Computed values

| Compound | Symmetry | Case | Theory | d(Ti–N) of the most stretched bond at tensile strain ε = 0% [angstrom] | d(Ti–N) of the most stretched bond at tensile strain ε = 1% [angstrom] | d(Ti–N) of the most stretched bond at tensile strain ε = 2.5% [angstrom] | d(Ti–N) of the most stretched bond at tensile strain ε = 5% [angstrom] | d(Ti–N) of the most stretched bond at tensile strain ε = 7.5% [angstrom] | d(Ti–N) of the most stretched bond at tensile strain ε = 10% [angstrom] |
|---|---|---|---|---|---|---|---|---|---|
| TiN | Fm-3m, cubic | relaxed [111] tensile loading at a fixed hydrostatic pressure of −2 GPa, stress and strain measured from equilibrium at that pressure | r²SCAN | 2.121 | 2.124 | 2.130 | 2.141 | 2.154 | 2.167 |